Computed values

[PET-OMat-S (machine-learned potential)] Ca2LaCu4Ga2 (space group C2/m, no. 12): GH = 25.04 GPa, E_VRH = 65.87 GPa, Poisson's ratio (Hill) = 0.315, polycrystalline P-wave velocity = 4.098 km s⁻¹, speed of sound (shear waves, polycrystal) = 2.129 km s⁻¹, θD^el = 259.4 K
[GW (G0W0@r²SCAN)] SrCaGe4O10 (space group P1, no. 1): theoretical band gap = 5.03 eV
[r2SCAN] MgCd4O5 (space group I-4), S substituting for O (next to 4 Cd), 1 in 20: theoretical widest DOS gap near the Fermi level EF = 0.685 eV, theoretical energy of the lowest unoccupied state relative to the highest occupied state = 0.685 eV
[PBEsol] CrFe4Rh (space group F-43m), neutral Rh-on-Cr antisite, 24-atom cell, from the pure elements (remark: doubtful): formation energy = -0.06 eV
[HSE06] Al2MoW4 (space group R-3m): theoretical band gap = 0.00 eV
[r2SCAN] Cs3Ag2Cl3Br2 (space group I4/mmm): enthalpy of formation = -1.56 eV atom⁻¹
[r2SCAN] Mg3CdZn2S6 (space group Cm, no. 8), neutral Cd on the Zn site (Cd_Zn) (site 2 of 2), supercell of 36 atoms: average outward displacement of the defect's nearest neighbors = 0.164 Å, maximum atomic displacement in the host lattice = 0.169 Å
[r²SCAN+SOC] Sc2Rh5ZnB2 (space group P4/mbm, no. 127), neutral Rh on the Zn site (Rh_Zn), 40 atoms per supercell, pure elements as reference (remark: doubtful: it includes the strain energy of another functional's geometry): formation energy = 1.99 eV
[PBEsol] TaIrCoAl (space group P4mm, no. 99), neutral Al vacancy defect (Vac_Al), 32 atoms per supercell, pure elements as reference: formation energy = 3.73 eV
[PBEsol] Hg3STe2 (space group C2, no. 5), Sb substitutional on Te (Sb_Te), 1 in every 8 substituted: substitutional energy = 0.73 eV
[optB86b-vdW] Ti2TaSi6 (001) (space group C222, no. 21), d_slab = 19.6 Å: DOS within ~0.2 eV of EF = 0.439 states/eV per atom
[DD-RSH-CAM] Ag2MnI4 (space group P-42m, no. 111), Ga substitutional on Mn (Ga_Mn), 1 in every 4 substituted (remark: doubtful): theoretical widest DOS gap near the Fermi level EF = 1.516 eV
[r²SCAN-L] TaV2W3 (space group P4/mmm, no. 123), Mo substitutional on W (Mo_W) (next to 8 V and 6 W), 1 in every 12 substituted (remark: doubtful: it includes the strain energy of another functional's geometry): substitutional energy = -0.06 eV
[HSE06] Cd2ZnSeTe2 (space group Cm), (010) surface, 6.6 Å film: EA = 3.49 eV
[HSE06+D3(BJ)] HfPt4S4Se6 (space group C2/m, no. 12), freestanding sheet, 2-layer: theoretical band gap = 1.29 eV
[GAM] La3PdSn3Ge2 (space group P31m, no. 157), neutral Sn vacancy defect (Vac_Sn), supercell of 27 atoms: DOS within ~0.4 eV of EF = 0.695 states/eV per atom
[PBEsol] V5MoFe4 (110) (space group P4/mmm, no. 123), d_slab = 8.2 Å: vacuum work function = 4.70 eV
[r2SCAN] EuBrI (space group Pnma), neutral I vacancy, 24-atom cell, from the pure elements (remark: doubtful: it includes the strain energy of another functional's geometry): formation energy = 3.61 eV
[r²SCAN+SOC] Pt5PbSi (space group P4/mmm, no. 123), As substitutional on Si (As_Si), 1 in every 4 substituted: DOS within ~0.4 eV of EF = 0.245 states/eV per atom
[LDA] VTe4, sheet: vacuum work function = 5.21 eV
[r2SCAN] TaIrSi (space group Pnma, no. 62): DOS within ~0.4 eV of EF = 0.266 states/eV per atom
[r2SCAN] Ca3Ni7Zn2 (space group C2/m, no. 12), In substitutional on Zn (In_Zn), 1 in every 6 substituted: cell parameter a = 8.848 Å, lattice parameter b = 5.109 Å, c = 8.505 Å, mean dopant-site bond length (CN = 6) = 2.549 Å, ΔV/V (per-atom volumes) = 1.787 %
[PET-OMat-S (machine-learned potential)] Ti8N4O (space group P-4m2, no. 115), neutral N vacancy defect (Vac_N) (site 1 of 3), 26 atoms per supercell, pure elements as reference: formation energy = 3.56 eV
[PBEsol+DMFT] MnB2 (space group P6/mmm, no. 191) (remark: not the ground state): maximum PM-phase persistent d-shell moment = 1.515 Bohr magnetons, maximum short-time (τ = 0) d-shell moment = 2.299 Bohr magnetons
[SevenNet-l3i5 (machine-learned potential)] Ca2Ge3O8 (110) (space group C2/m, no. 12), d_slab = 15.4 Å: E_surf = 0.80 J/m2
[HSE06] ZrCoZn (10-10) (space group P-62m, no. 189), d_slab = 17.6 Å: theoretical band gap = 0.00 eV
[MS-B86bl] TaW3S3Se5 (space group P1, no. 1), Re substitutional on W (Re_W) (next to 1 S and 5 Se), 1 in every 6 substituted: DOS within ~0.4 eV of EF = 0.280 states/eV per atom
[r²SCAN+D3(BJ)] TiV3C2P2 (space group P3m1, no. 156), neutral P vacancy defect (Va_P) (next to 3 Ti and 3 V), supercell of 32 atoms: DOS within ~0.4 eV of EF = 0.458 states/eV per atom
[HSE06] Ba4Ga6Al8SiGe (space group I-42m, no. 121): mean atomic volume = 22.6 Å³/atom
[OFR2] 6R-TaS2, Pb substitutional on Ta (Pb_Ta) (site 2 of 2), 1 in every 8 substituted: DOS within ~0.4 eV of EF = 0.431 states/eV per atom
[PBEsol] MgCrF6 (11-20) (space group P312, no. 149), d_slab = 12.0 Å: E_surf = 0.86 J/m2
[HSE06] Li2BaSrSb2 (11-20) (space group P-3m1, no. 164), d_slab = 12.1 Å: theoretical minimum direct band gap = 1.549 eV